Computed values

## clean monoclinic HfO2(-111) surface, one impact of a neutral 25 eV Ne atom, perpendicular impact, aimed 0.80 Å laterally from an O atom lying 1.2 Å beneath the top and 1.59 Å from a Hf atom 1.2 Å beneath the top, 0 K slab
r²SCAN+rVV10 on r²SCAN geometries results
remark: not checked against measurements; one trajectory, not a mean
net reaction energy of the Ne impact, relaxed slab with Ne and all ejecta at rest, against the untouched slab and free projectile: 2.28 eV